Q: What does DFT (PBEsol) give for NiHf3Si4 in Pm, No. 6 (+1.5% biaxial strain in the (010) plane)?
A: The electronic DOS in a window of about ±0.2 eV centered on the Fermi energy is 0.496 states/eV per atom, the strain energy per atom is 4.268 meV/atom and the direction-averaged in-plane stress σip (positive for tension) is 2.659 GPa.

Q: What does DFT (PBE) give for ordered Mg0.375Cd0.625 in P3m1, No. 156 (+1.5% uniaxial strain along [1-100])?
A: The electronic DOS in a window of about ±0.2 eV centered on the Fermi energy is 0.348 states/eV per atom.

Task: estimate the DFT (LDA) result for WTaSi4 in Cmmm, No. 65 (-2.25% uniaxial strain along [001]).
Answer: electronic DOS in a window of about ±0.2 eV centered on the Fermi energy 0.241 states/eV per atom

Q: What does LAK give for AsGa2AlN4 in P-42m, No. 111?
A: The electronic DOS in a window of about ±0.2 eV centered on the Fermi energy is 0.078 states/eV per atom.